| Crystal | Space group | Case | Functional | Length of the most stretched Cd–Se bond at 20% tensile strain [Å] |
|---|---|---|---|---|
| CdSe | P6_3mc | wurtzite structure, in tension along [0001], other stresses relaxed | r²SCAN | 3.222 |